First-principles data

Rb2Hg(SeO3)2 in R-3m
functional: r2SCAN
mean on site force constant (Rb): 37 N/m
mean on site force constant (Hg): 101 N/m
mean on site force constant (Se): 559 N/m
mean on site force constant (O): 198 N/m

Zn2Ni3O8 in P6_3mc
functional: r2SCAN+U
mean on site force constant (Zn): 181 N/m
mean on site force constant (Ni): 555 N/m
mean on site force constant (O): 258 N/m

MnSbSe4 in C2/m
functional: r2SCAN+rVV10
mean on site force constant (Mn): 160 N/m
mean on site force constant (Sb): 139 N/m
mean on site force constant (Se): 94 N/m

Ca2CuO3 in Immm
functional: r2SCAN
mean on site force constant (Ca): 133 N/m
mean on site force constant (Cu): 267 N/m
mean on site force constant (O): 152 N/m

Cu3ScS3 in R-3
functional: r2SCAN
mean on site force constant (Cu): 56 N/m
mean on site force constant (Sc): 97 N/m
mean on site force constant (S): 136 N/m

Cs2NaGaF6 in R-3m
functional: r2SCAN
mean on site force constant (Cs): 42 N/m
mean on site force constant (Na): 62 N/m
mean on site force constant (Ga): 363 N/m
mean on site force constant (F): 100 N/m

Na5Nd4Si4O16F in I-4
functional: r2SCAN
mean on site force constant (Na): 35 N/m
mean on site force constant (Nd): 255 N/m
mean on site force constant (Si): 747 N/m
mean on site force constant (O): 266 N/m
mean on site force constant (F): 73 N/m

Zn3BeS4 in R3m
functional: r2SCAN
mean on site force constant (Zn): 124 N/m
mean on site force constant (Be): 99 N/m
mean on site force constant (S): 166 N/m